Simulation summary

Q: What does PBE+D3(BJ) give for InBi3S3Se3 in R3m, #160?
A: The formation energy is -0.5 eV/atom.